Compound & Symmetry & Method & Density of electronic states g(E) within roughly 0.2 eV on either side of the Fermi level [states/eV per atom] & ⟨vF⟩ [10⁵ m/s] \\
\hline
dyscrasite (Ag3Sb) & Pmm2, no. 25 & LDA & 0.288 & 9.474 \\